Computed values

Experimentally, InSe (R3m) has a smallest direct gap of 1.35 eV (rhombohedral). Calculations on gamma-InSe (R3m) with HSE06+D3(BJ) yield a theoretical lowest direct band-gap energy E_dir of 1.150 eV.